First-principles data

a Pca2_1 ZrO$_{2}$ (101) slab in vacuum (4 cation layers) (polar axis: c, cell area: 37 Å², adsorbed H$_{2}$O: 3 per face, H⁺ moved from positive to negative face: 1) was studied in HSE06 on r2SCAN+rVV10 geometries (remark: not checked against measurements; the bare film is only metastable), where its E$_{ads}$(H$_{2}$O) per cell vs. the bare slab (negative = favourable) equals -7.675 eV.
a Pca2_1 HfO$_{2}$ (101) slab in vacuum (8 cation layers) (polarization along c, 1 NH$_{2}$⁻ adsorbed on the positive surface and 1 H⁺ on the negative surface per 36 Å² cell) was studied in PBEsol on r2SCAN+rVV10 geometries (remark: not checked against measurements; the bare film is only metastable), where its reaction energy relative to the bare film per pair of charges added to the surfaces, with uptake of NH$_{3}$ (negative if favorable) equals -2.648 eV.